Task: estimate the LDA result for wurtzite Al0.67Sc0.33N with Ca on 4.17% of the cation sites and Ti on 4.17% of the cation sites (stress-free, one quasi-random Al28Sc16Ti2Ca2N48 cell) (remark: not checked against measurements).
Answer: unit-cell parameter a 3.287 Å and lattice constant c 4.912 Å

Task: estimate the r2SCAN+rVV10 result for TiO$_{2}$:Y,H (rutile, 1 Y_Ti + 1 H_i in 8 f.u.) (lowest-energy arrangement identified, zero stress, space group P1, ideal rutile cell setting with a ≤ b) (remark: not checked against measurements; undoped rutile TiO2 comes out much too soft; includes local shifts around the defects).
Answer: average polar displacement of Ti along a 0.078 Å, average Ti polar off-centering along b 0.049 Å and average polar shift of Ti in the c direction 0.012 Å

Task: estimate the HSE result for $\mathrm{Al_{Si}}$–$\mathrm{H_{i}}$ in quartz (SiO$_{2}$) [P3$_{2}$21, No. 154] (charge +1, spin 1/2, about C1 symmetry, nucleus: H with 1 O at 0.98 Å, part of the defect, 3.33 Å from the atom with the most spin) (remark: HSE06, which gave the structure, may spread the hole too far).
Answer: ¹H A-tensor principal component of least magnitude -0.76 MHz, ¹H hyperfine parameter A$_{2}$ (principal values ordered by magnitude) -2.02 MHz and largest-magnitude principal value of the ¹H hyperfine tensor 2.97 MHz

Task: estimate the r2SCAN-D4/SMD//B3LYP-D4 result for hydrolysis of the Si–N bond in the SiCN cluster model Si(CH$_{3}$)(NH$_{2}$)$_{2}$-NHSiH$_{3}$ by H2O in aqueous solution (associative mechanism, in pure water, 3 extra water molecules treated explicitly) (remark: this method missed its lab check).
Answer: Gibbs free energy of the fourth transition state (Si-N bond cleavage) relative to the separated reactants at 25 °C 11.7 kJ/mol and ΔG of the product complex vs. separated reactants (25 °C) -49.8 kJ/mol